Task: estimate the r²SCAN, with a core hole result for Ge₃O₈Sn (P3₂21) (element: O).
Answer: site-averaged oxygen 1s XPS binding energy calculated with a core hole 528.56 eV and range of O 1s core-level binding energies across sites 0.32 eV